First-principles data

r²SCAN + spin-orbit coupling run on C8H24Cl4N2Pb [Cmc21] finished: spin splitting of the valence band = 8 meV, α (VB spin splitting) = 0.23 eV Å, SOC-induced conduction-band spin splitting = 170 meV, linear spin-splitting coefficient of the conduction band = 1.3 eV Å
r²SCAN run on cubic CuMoZr2 [Fm-3m, #225] finished: plasma energy = 4.74 eV, √⟨v_F²⟩ = 4.74 ×10⁵ m/s, product of resistivity and mean free path = 10.6 ×10⁻¹⁶ Ω m²